Calculated properties

ωB97M-V//ωB97X-D3(BJ) predicts that gaseous HfS (name: hafnium monosulfide) (remark: not checked against measurements) has an ionisation energy (vertical) of 7.76 eV and an IP_ad of 7.73 eV. HSE06 on r²SCAN geometries gives a Zn atom (neighbours O at 1.90, 2.00, 2.02 and 2.11 Å; H at 1.78 Å; nearest metal Ga at 2.83 Å; 1.78 Å from the defect) at interstitial H (charge 0; as H on metal; nearest metals Zn at 1.8 Å, Zn at 1.8 Å, Zn at 2.5 Å, Zn at 2.6 Å and Ga at 2.8 Å) in InGaZnO₄ in a low-density amorphous state at 5.53 g/cm³ (remark: a learned potential made the glass; the structure isn't a minimum in HSE06; this form is never the stable one in HSE06) a Ns↑ − Ns↓ in the atom's PAW sphere of -0.013 electrons, an on-site p spin magnetisation within the PAW radius of -0.003 electrons and a net spin of d character in the atom's projector augmented-wave sphere of 0.071 electrons. HSE06 ΔSCF on r²SCAN geometries gives an In atom (with a share of the trapped electrons; neighbours O at 2.09, 2.10, 2.14 and 2.19 Å; nearest metal In at 2.95 Å; 3.92 Å from the defect) at interstitial H (charge -1; as a hydroxyl; nearest metals In at 2.6 Å, In at 2.6 Å, Zn at 2.7 Å, In at 2.7 Å and In at 2.9 Å) in amorphous ternary oxide containing indium and zinc in a mole ratio of 1 to 1 (remark: not checked against measurements; a learned potential made the glass; it may ionize in a larger cell; metals trap two of the electrons, and in HSE06 such forms are almost never as stable as charge +1; without the cell's charged background, about 0.2 eV higher per unit of positive charge) an In 3d core-level binding energy shift relative to the In average in the defect-free film of -0.10 eV. r²SCAN-D4//ωB97X-D3(BJ) gives gaseous W(CO)2(N2)⁺ (quartet, cation of: dicarbonyl(dinitrogen)tungsten) an electronic energy difference E(doublet) − E(quartet) of 0.03 eV. r²SCAN+rVV10//rev-vdW-DF2 predicts that CH₃NH* → CH₂NH* + H* on the Si-terminated NiSi₂(111) surface (remark: not checked against measurements) has a ΔEr (each adsorbed species calculated separately) of 0.65 eV. r²SCAN+rVV10 gives a N vacancy at the 180° domain wall on (10-10) in wurtzite GaN (zigzag-type IDB*, defect charge state +3, defect coverage of one per 99 Å² of wall) (remark: not checked against measurements; uncorrected for its images' field, which can attract the wall) a binding energy between defect and domain wall, Eb > 0 for attraction of 0.479 eV and an energy difference between the two domains (absolute value) of 0.000 eV. transition-state theory on HSE06-D3(BJ)//r²SCAN+rVV10 predicts that the reaction HfCp(NMe2)3 → Hf(C5H5)(NMe2)2* + NMe2* (with further changes of bonds; HfCp(NMe2)3 = (cyclopentadienyl)tris(dimethylamido)hafnium) on Cu₂O(100) slab with 5.6 bridge-bonded OH per nm² (native Cu oxide model) (10 Pa gas pressure, 1.43 nm² cell) (remark: r2SCAN+rVV10 missed its lab check on sticking probabilities; a lower path may exist; with estimated vibrations) has a decadic logarithm of the rate coefficient in s⁻¹ for reaction out of the adsorbed state at 250 °C of 4.5. PBE0-D3(BJ) on r²SCAN+rVV10 geometries predicts that the reaction Si-H + HF → Si-F + H2 of one molecule with one Si-H bond in amorphous hydrogenated silicon-rich nitride (SiN:H) with 13 atomic percent hydrogen (simulation cell Si₅₂N₅₆H₁₆) (for a single site chosen for its low-energy product, bond length 1.49 Å, the Si under attack bound to 1 H and 3 N and the departing H to 1 Si) (remark: the glass is a bond-switching model) has a calculated E_LUMO − E_HOMO at Γ for the starting cell without the molecule of 3.99 eV, a calculated reactant-state energy gap of the cell at the Gamma point (molecule alongside) of 4.11 eV, a calculated transition-state band gap at Γ of 3.99 eV and a calculated Eg (supercell, Γ, product state) of 3.98 eV. r²SCAN on r²SCAN+rVV10 geometries gives reacted Si2Cl6 (split into Cl2Si2 (on Si and Ti), 3 × Cl (on Ti) and Cl (on Si and Ti)) on bare, unpassivated (001) surface of the C54 polymorph of TiSi₂ (at a coverage of 0.64/nm²) (remark: the thin slab distorts; the surface is metastable, as it has a lower form; other products may be lower) a work function of the adsorbate-covered surface of 5.04 eV. r2SCAN meta-GGA predicts that a Zn atom (bonded to 4 O; 2.40 Å from the defect) at interstitial H (charge -1; as a hydroxyl; nearest metals Zn at 2.4 Å, Zn at 2.5 Å, Ga at 2.8 Å, Ga at 2.9 Å and Zn at 2.9 Å) in amorphous In-Ga-Zn-O (In:Ga:Zn = 1:3:6) (remark: such values missed their lab check; a learned potential made the glass; it may ionize in a larger cell; metals trap two of the electrons, and in HSE06 such forms are almost never as stable as charge +1) has a ⁶⁷Zn NMR quadrupolar coupling parameter C_Q of -17.7 MHz and an asymmetry parameter η of the electric field gradient tensor of 0.80. r2SCAN meta-GGA gives an O atom (of a hydroxyl; neighbours Ga at 1.83 Å (which has 4 O), Zn at 2.03 Å (4 O); H at 0.997 Å; 1.0 Å from the defect) at interstitial H (charge -1; as a hydroxyl; nearest metals Zn at 2.3 Å, Ga at 2.3 Å, Ga at 2.5 Å, Ga at 3.2 Å and Zn at 3.3 Å) in amorphous ternary oxide containing gallium and zinc in a mole ratio of 1 to 1 (remark: such values missed their lab check; a learned potential made the glass; it may ionize in a larger cell; metals trap two of the electrons, and in HSE06 such forms are almost never as stable as charge +1; includes a lasting rearrangement of the glass) an electric quadrupole coupling constant C_Q of the O-17 nucleus of 6.80 MHz and an asymmetry parameter η of the electric field gradient tensor of 0.39. ωB97M-V/SMD//B3LYP-D4 gives Ga–O bond cleavage in GaF₂(H₂O)-OGa(OH)₂(H₂O) (a cluster model of Ga₂O₃) by HF₂⁻ in aqueous solution (3 extra explicit H2O, [etchant] = 1 M, incoming ligand coordinates to the metal first) (remark: this method missed its lab check; includes the metal's uptake of water; the metal may hold too few waters; forms with a further bridge, which can be much lower, were left out) a Gibbs free energy change from the separated reactants to the product complex at 25 °C of -34.0 kJ/mol. HSE06 on r²SCAN+rVV10 geometries predicts that a free-standing (010) film of 4 cation layers cut from polar orthorhombic (Pca21) ZrO2 (polar axis c, with 2 H2O taken up on each face per 27 Å² cell) (remark: not checked against measurements; it may have no barrier to the lower form; sensitive to the arrangement of H; only metastable; the k-mesh can miss a band edge) has an Eea relative to the bulk conduction-band edge (mean of both sides) of 2.50 eV. PBE0-D3(BJ) predicts that the gas-phase reaction Hf(OiPr)4 → HfH(OiPr)3 + Me2CO (remark: not checked against measurements) has a ΔH_rxn at 298 K of 210.6 kJ/mol and a ΔS_rxn at 298 K and 1 bar of 175 J/(mol K). r2SCAN meta-GGA gives a Zn atom (bonded to 4 O; to 3 O without the defect; 3.63 Å from the defect) at an O vacancy (charge +2; the missing O was bonded to 4 Zn; nearest metals Zn at 2.4 Å, Zn at 2.5 Å, Zn at 2.5 Å, Zn at 2.7 Å and Zn at 3.6 Å) in amorphous ternary oxide containing gallium and zinc in a mole ratio of 1 to 5 (remark: not checked against measurements; a learned potential made the glass; without the cell's charged background, about 0.2 eV higher per unit of positive charge; with the core hole its sign may differ) an initial-state Zn 1s core-level shift (CLS) from the mean Zn binding energy in the defect-free film of 0.33 eV and an initial-state Zn 1s core-level shift (CLS) from the same atom's binding energy in the pristine structure of -0.32 eV. r²SCAN ΔSCF on HSE06 geometries gives an O atom (bonded to 1 Ga at 1.92 Å, 2 Zn at 1.99 to 2.17 Å and 1 In at 2.29 Å; 2.4 Å from the defect's centre; 5.0 Å into the amorphous InGaZnO4 from the interface) at an O vacancy (charge +2; 6.4 Å into the amorphous InGaZnO4 from the interface) in a stack of amorphous Al₂O₃ on an amorphous InGaZnO₄ substrate (remark: atoms' shifts narrowly missed their lab check; one small model of the interface; includes a wider rearrangement of the stack; atoms move off their sites; the defect has rebonded away from its first site) a ΔBE(O 1s) vs. the interior mean of defect-free amorphous InGaZnO₄ of 0.73 eV. GGA-PBEsol predicts that the Ta-decorated Σ5 (310)[001] symmetric tilt grain boundary in bcc Mo (areal solute density 1.27 atoms/nm²) (remark: the same calculation in r2SCAN missed its lab check; the solute's site lies off the boundary plane) has a segregation energy at the most stable site, relative to the most stable site in bulk Mo (negative = bound) of 0.01 eV. scalar-relativistic r²SCAN gives the S–Sn pair (neutral atoms, isolated) (lowest-lying state found, unrestricted orbitals) a difference between the numbers of majority- and minority-spin electrons at 2 Å of 0.00. r²SCAN-D4/SMD//B3LYP-D4 gives the reaction in which solvent water hydrolyzes the Ge–N bond of a Ge(OH)₃-NH₂ cluster mimicking an oxidized germanium nitride surface (neat H₂O, associative path, 3 added explicit H₂O) (remark: this method missed its lab check; the change with temperature is unreliable) a common logarithm of the transition-state theory (TST) rate per bond per second in pure water at 80 °C of 8.2 and a common logarithm of the transition-state theory (TST) rate per bond per second in pure water at 160 °C of 7.4. HSE06-D3(BJ)//r²SCAN+rVV10 with a ωB97M-V cluster correction gives the reaction SiHCl* → Si* + HCl(g) (elimination from an adsorbed fragment; the group's Cl leaves with one of its own H atoms) bridging neighbouring atoms of two dimers in one row (Ge and Ge) on otherwise H-passivated Si(001)-2×1 surface with Ge as the topmost atomic layer (2.36 nm² simulation cell) (remark: not checked against measurements) a reaction barrier of 2.88 eV and a barrier for the back reaction of the adsorbed products of 0.91 eV. r²SCAN+rVV10 predicts that the etch step *SnF + HCl(g) → *SnF-Cl + H (on 1 F) (HCl splitting its H-Cl bond) on fluorinated (110) surface of rutile SnO₂ carrying 4.7 F/nm² in terminal positions and 4.7 F/nm² in bridging positions (in-plane supercell area: 1.29 nm2) (remark: sensitive to the slab's thickness) has a ZPE correction to Ea (from the adsorbed state) of 0.00 eV, a zero-point energy correction to the transition-state energy, relative to the separated reactants of 0.04 eV and a change in zero-point energy on adsorption, before reaction of 0.04 eV. r2SCAN meta-GGA gives substitutional Mn solute on the Al site at a coherent (111) twin boundary in Al₃Sc in No. 221 (remark: not checked against measurements) a segregation energy at the site closest to the fault plane (negative = bound) of -0.050 eV and a change in fault energy per 1% of sites, estimated for a dilute random solid solution of -1.4 mJ/m². scalar-relativistic ωB97M-V gives the N–Rh pair (neutral atoms, isolated) (lowest state found, head-on (180° c.m. scattering), c.m. energies) (remark: not checked against measurements) a minimum interatomic separation R_min in a collision at 1000 eV of 0.4267 Å and a minimum interatomic separation R_min in a collision at 3000 eV of 0.2772 Å. RPBE at r²SCAN's lattice gives interstitial H in alpha-quartz SiO2 in P3221 (charge -1, C1 symmetry, local vibrational mode: the 2nd highest of 3, a bend or wag of H across its bond to Si) (remark: may lie within the host's longitudinal optical band) a harmonic vibrational frequency of 1275 cm-1.